First-principles data

When the Hf5Co4Pd(101) surface (space group #123) (9.2 Å film) is calculated with r2SCAN+rVV10 (remark: doubtful: it includes the strain energy of another functional's geometry), the surface energy σ is 2.74 J/m². We ran optB88-vdW on an Au-for-Al substitution (AuAl) in alpha-titanium aluminium carbide 312 (25% Au) and found that its N(E) within ~0.4 eV of EF is 0.391 states/eV per atom. When lanthanum zirconium oxide pyrochlore is calculated with DD-RSH-CAM, the calculated widest band gap in the vicinity of the Fermi level is 6.880 eV and the calculated ε(lowest unoccupied) − ε(highest occupied) is 6.880 eV. When CaAu2GaGe (space group #129) is calculated with PBEsol, the V/N is 19.9 Å3/atom. When the ordered Cd0.8Hg0.2S0.2Te0.8(11-20) surface (space group #160) (6.8 Å film) is calculated with LDA, the electron affinity is 4.16 eV. We ran HSE06 on Sr5CaSeTe5 (space group #8) and found that its mean Sr–neighbor distance (6 nearest neighbors) is 3.303 Å and its mean Ca–neighbor distance (6 nearest neighbors) is 3.233 Å. When CaIrZn2 (space group #63) is calculated with PET-OMat-S (machine-learned potential), the bulk elastic modulus is 44 GPa. We ran PET-OMAD-S (machine-learned potential) on ordered Sn0.125Ge0.125Si0.75 (space group #111) and found that its V/N is 21.9 Å3/atom. When the (001) surface plane of lanthanum titanium trioxide (LaTiO3) (space group #12) (5.8 Å film) is calculated with AM05, the valence band maximum below the vacuum level is 1.93 eV. When a neutral Hg self-interstitial (Hg_{i}) in CdHg2S2Se (space group #5) (24-atom cell, from the pure elements) is calculated with r2SCAN+D3(BJ), the formation energy E_f is 1.84 eV. When InBi3SSeTe4 (space group #8) is calculated with LDA, the enthalpy of formation is -0.24 eV per atom. We ran PBEsol on a Sb-for-Sn substitution (SbSn) in YRh2Sn (space group #194) (1 in 8) and found that its ΔE_sub is -0.22 eV.